Computed values

hydroxylated α-cristobalite SiO2(101) with 4.9 single silanols per nm², reaction O-VO(OiPr)2* → O-VO(OH)(OiPr)* + MeCH=CH2 (alkene elimination; following O-H* + VO(OiPr)3 → O-VO(OiPr)2* + iPrOH; the grafted V is bonded to one O of the surface), 1.63 nm² surface cell | rev-vdW-DF2//r2SCAN+rVV10 (remark: not checked against measurements) | E_rxn to fully separated products 1.19 eV | reaction energy to the separated products at the best site found 0.95 eV | ΔEr to the adsorbed product state, prior to desorption 0.72 eV | energy of desorption of the gaseous product 0.47 eV